DFT results

We ran r2SCAN on Ga substituting for Ge in Ni5Al2Ge (space group C2/m) (1 in 4) and found that its lattice parameter along the a axis is 5.261 angstrom, its b-axis lattice constant is 5.261 angstrom, its c-axis lattice parameter is 7.110 angstrom, its mean dopant-site bond length (CN = 12) is 2.548 angstrom and its relative change in volume per atom is -0.020 %.
We ran PBEsol+D3(BJ) on triclinic AlGa<sub>7</sub>SiAs<sub>7</sub> (space group P1, No. 1) (closely spaced dopants) and found that its calculated widest gap in the density of states around E<sub>F</sub> is 0.668 eV and its calculated occupied-unoccupied gap is 0.000 eV.
We ran HSE06 on neutral rhodium on the iridium site in tetragonal RhIrTi<sub>4</sub> (space group P4/mmm, No. 123) (vs. pure elements, 24 atoms/cell) (remark: doubtful: it includes the strain energy of another functional's geometry) and found that its formation enthalpy is 0.25 eV.
When LaYBi2 (space group R-3m) is calculated with r2SCAN+SOC, the calculated band gap E<sub>g</sub> is 0.00 eV.
When tetragonal Zn<sub>2</sub>Ca<sub>2</sub>Sr (space group P4/mbm, No. 127) is calculated with HSE06, the average DOS within approximately ±0.4 eV of the Fermi level is 0.614 states/eV per atom.
We ran HSE06 on a neutral helium interstitial defect in triclinic SnRbCl<sub>2</sub>I (space group P-1, No. 2) (30 atoms/cell) and found that its calculated widest gap in the density of states around E<sub>F</sub> is 2.637 eV and its calculated occupied-unoccupied gap is 2.637 eV.
We ran PBEsol on neutral silicon on the chromium site in cubic FeCrVSi (space group F-43m, No. 216) (vs. pure elements, 32 atoms/cell) and found that its formation enthalpy is 0.53 eV.
We ran PBEsol on monoclinic Pt<sub>3</sub>Si and found that its average DOS within approximately ±0.4 eV of the Fermi level is 0.330 states/eV per atom.
We ran r2SCAN+SOC on substitutional gold on the silver site in triclinic HgAg<sub>2</sub>Se<sub>2</sub> (space group P-1, No. 2) (1/14 substitution) (remark: doubtful: it includes the strain energy of another functional's geometry) and found that its ΔE<sub>sub</sub> is 0.03 eV.
When hexagonal NbHf<sub>2</sub>B<sub>6</sub> (space group P6/mmm, No. 191) is calculated with PET-MAD-S 1.6 (machine-learned potential), the G<sub>H</sub> is 196.2 GPa, the polycrystalline Young's modulus (Hill) is 449.6 GPa, the C<sub>11</sub> is 478.0 GPa, the C<sub>12</sub> is 49.68 GPa, the C<sub>13</sub> is 121.3 GPa and the C<sub>33</sub> is 365.8 GPa.
When a (1 0 0)-oriented surface of monoclinic Sn<sub>3</sub>Ag<sub>2</sub>Se<sub>8</sub> (space group C2/m, No. 12) (film 12.5 angstroms in thickness) is calculated with LDA, the work function φ is 5.87 eV.
When orthorhombic Cu<sub>2</sub>Co<sub>2</sub>AlTa (space group Imm2, No. 44) is calculated with AM05, the calculated band gap E<sub>g</sub> is 0.00 eV.
When neutral phosphorus on the indium site (next to 1 P and 4 Sb) in triclinic In<sub>2</sub>PSb (space group P-1, No. 2) (vs. pure elements, 36 atoms/cell) is calculated with PET-OMAD-S (machine-learned potential), the formation enthalpy is 0.28 eV.
We ran r2SCAN+rVV10 on a (1 0 0)-oriented surface of tetragonal PtCoW<sub>2</sub> (space group I4/mmm, No. 139) (film 9.4 angstroms in thickness) and found that its average DOS within approximately ±0.2 eV of the Fermi level is 0.871 states/eV per atom.
When a (1 0 0)-oriented surface of monoclinic Ag<sub>2</sub>Ca<sub>4</sub>Sr (space group P2<sub>1</sub>/m, No. 11) (film 7.7 angstroms in thickness) is calculated with HSE06, the average DOS within approximately ±0.2 eV of the Fermi level is 0.614 states/eV per atom.
When substitutional indium on the antimony site in tetragonal PtSr<sub>2</sub>NSb (space group P4/mmm, No. 123) (1/6 substitution) is calculated with PBEsol, the average DOS within approximately ±0.4 eV of the Fermi level is 0.349 states/eV per atom.
When substitutional arsenic on the silicon site in orthorhombic zinc silicon nitride (1/8 substitution) is calculated with PBEsol (remark: doubtful: the cell isn't fully relaxed), the calculated widest gap in the density of states around E<sub>F</sub> is 2.245 eV and the calculated occupied-unoccupied gap is 0.000 eV.
We ran HSE06 on monoclinic tribarium tungstate (space group C2/m, No. 12) and found that its formation enthalpy is -2.70 eV/atom.
When monoclinic Zn<sub>5</sub>Au (space group P2<sub>1</sub>/m, No. 11) is calculated with HSEsol, the average DOS within approximately ±0.4 eV of the Fermi level is 0.216 states/eV per atom.
We ran HSE06@PBE on orthorhombic Ag<sub>2</sub>CsBrCl<sub>2</sub> (space group Cmcm, No. 63) and found that its calculated band gap E<sub>g</sub> is 3.47 eV.
When trigonal Mg<sub>2</sub>B (space group P-3m1, No. 164) is calculated with r2SCAN, the average DOS within approximately ±0.4 eV of the Fermi level is 0.268 states/eV per atom, the G<sub>H</sub> is 44.85 GPa, the polycrystalline Young's modulus (Hill) is 110.5 GPa, the C<sub>11</sub> is 190.8 GPa, the C<sub>12</sub> is 35.55 GPa and the C<sub>13</sub> is 20.74 GPa.
We ran HSE06 on a (100)-oriented film of InPt<sub>2</sub>Mg (approximately 8 Å in thickness, {110}-oriented with respect to the parent tetragonal axes) and found that its calculated band gap E<sub>g</sub> is 0.00 eV.
When monoclinic HgCdSSe (space group Pm, No. 6) is calculated with HSE12s, the calculated widest gap in the density of states around E<sub>F</sub> is 0.927 eV and the calculated occupied-unoccupied gap is 0.927 eV.
We ran r2SCAN on substitutional bromine on the tellurium site (site 1 of 2) in rhombohedral PtLa<sub>8</sub>As<sub>3</sub>Te<sub>4</sub> (space group R-3m, No. 166) (1/8 substitution) and found that its lattice parameter along the a axis is 8.883 angstrom, its c-axis lattice parameter is 22.34 angstrom, its mean dopant-site bond length (CN = 6) is 3.378 angstrom and its relative change in volume per atom is -0.161 %.
When a (11-20)-oriented surface of rhombohedral YNaSSe (space group R3m, No. 160) (film 8.0 angstroms in thickness) is calculated with HSE06, the calculated smallest direct gap is 3.188 eV.
We ran PBEsol on cubic CoCu<sub>3</sub>Se<sub>4</sub> (space group P-43m, No. 215) and found that its formation enthalpy is -0.12 eV/atom.
When Ti substituting for Ru (site 1 of 3) in Ru2Ge3 (space group P-4c2) (1 in 16) is calculated with PBEsol (remark: doubtful), the cell spin magnetic moment is 0.365 Bohr magnetons and the largest atomic spin magnetic moment is 0.106 Bohr magnetons.
We ran PET-OMat-S (machine-learned potential) on a (1 1 0)-oriented surface of monoclinic Ni<sub>2</sub>PtCo<sub>3</sub> (space group C2/m, No. 12) (film 9.7 angstroms in thickness) and found that its surface energy σ is 2.34 J m⁻².
We ran WC on neutral indium on the arsenic site (site 2 of 2) in monoclinic In<sub>3</sub>P<sub>2</sub>As (space group Pm, No. 6) (vs. pure elements, 24 atoms/cell) (remark: doubtful: it includes the strain energy of another functional's geometry) and found that its formation enthalpy is 2.04 eV.
We ran HSE06+SOC on rhombohedral Al<sub>6</sub>GaAs<sub>7</sub> (space group R3, No. 146) and found that its calculated widest gap in the density of states around E<sub>F</sub> is 2.054 eV and its calculated occupied-unoccupied gap is 2.054 eV.
We ran PBEsol on trigonal TiHfN<sub>2</sub> (space group P-3m1, No. 164) and found that its formation enthalpy is -1.92 eV/atom.
We ran r2SCAN+D3(BJ) on a neutral Pt vacancy (site 4 of 5) in Pt5S4Se5Te (space group P3m1) (45-atom cell) and found that its average DOS within approximately ±0.4 eV of the Fermi level is 0.293 states/eV per atom.